Simulation summary

| formula | symmetry | functional | result |
|---|---|---|---|
| NO<sub>2</sub>Y<sub>3</sub> | Pnma | r²SCAN | electric field gradient V<sub>zz</sub> at N -0.11 ×10²¹ V/m²; η<sub>Q</sub>(N) 0.60; N NQCC (absolute value) 0.052 MHz; highest NQR transition frequency for N 0.047 MHz |
| Ni | I4/mmm | r²SCAN | visible light transmittance of a 10 nm film 20 %; spectral width of the indefinite-permittivity range 0.00 eV; average interband dielectric loss factor ε″ over the 800–2500 nm band 27 |
| BaGaPtZn | R3m | r²SCAN | density of states at the Fermi level with spin-orbit coupling 0.42 per eV per atom |
| Ba2Au5Ge | Imm2 | r²SCAN | electronic density of states at the Fermi level N(E<sub>F</sub>) 0.34 per eV per atom |